According to r2SCAN+rVV10, Fm-3m ScB12(100) on P63/mmc Mg(10-10) has an ideal work of separation of 2.74 J m-2, a shortest nearest-neighbor distance across the interface of 2.20 Å and a contact potential difference (CPD) of 1.43 eV.
According to r2SCAN+rVV10, Fm-3m TiC(100) on a P21/c Ba3As14(001) substrate has a shortest nearest-neighbor distance across the interface of 1.91 Å and an interface dipole of -0.180 eV.
According to HSE06 + spin-orbit coupling, the interface of AlAs with AlAsSb (Sb content 12.5%), (001) orientation, at the in-plane lattice constant of AlAs0.875Sb0.125 has a CBM of the second layer relative to the first layer of 0.0474 eV, a VBM of the first layer relative to the second layer of -0.201 eV, a computed band gap Eg of the first layer of 1.90 eV and a computed band gap Eg of the second layer of 1.74 eV.
According to HSE06 + spin-orbit coupling, the interface of InGaAs (In content 18.75%) with Al0.5625Ga0.4375As0.875Sb0.125, (001) orientation, at the in-plane lattice constant of GaAs has a CBM of the second layer relative to the first layer of 0.481 eV, a VBM of the first layer relative to the second layer of 0.144 eV, a computed band gap Eg of the first layer of 1.03 eV and a computed band gap Eg of the second layer of 1.66 eV.
At the r2SCAN+rVV10 level, the Mo0.25W0.75S2/HfSeS vdW heterojunction shows an interface binding energy of 15.8 meV/Å², an interlayer separation of 3.35 Å and an interface dipole of -0.0253 eV.
According to DFT-r2SCAN, CuInTe2 (space group I-42d, no. 122) has a net magnetization of 0.0 Bohr magnetons per atom.
At the r2SCAN+rVV10 level, Pnma BaCu2S2(001) on P-4m2 InGaAs2(100) [zincblende (110)] shows an ideal work of separation of 0.966 J m-2, a shortest nearest-neighbor distance across the interface of 2.32 Å and an interface dipole of 0.0864 eV.
At the r2SCAN+rVV10 level, Pmmn Cu3Al(100) on Fmmm Cs2P3(001) shows a shortest nearest-neighbor distance across the interface of 3.52 Å and an interface dipole of 3.43 eV.
According to r2SCAN+rVV10 with HSE06 band edges, Cmc21 Rb2S3(110) on P63mc GaN(10-10), lattice match 2 has a VBM of the film relative to the substrate of 0.471 eV and a CBM of the film relative to the substrate of -0.333 eV.
According to r2SCAN+rVV10, I41/a SrWO4(112) on a R-3m KLuS2(0001) substrate has an ideal work of separation of 0.228 J m-2, a shortest nearest-neighbor distance across the interface of 2.74 Å and an interface dipole of 1.06 eV.
According to r2SCAN+rVV10, Pm-3m HoRh(100) on a Pnma TiSi(110) substrate, lattice match 4 has an ideal work of separation of 4.07 J m-2, a shortest nearest-neighbor distance across the interface of 2.31 Å and a contact potential difference (CPD) of 0.0855 eV.
At the r2SCAN+rVV10 with HSE06 band edges level, the InOBr/WSe2 vdW heterojunction (remark: this method failed a lab check: barrier for holes) shows a VBM of the bottom layer relative to the top layer of 2.68 eV.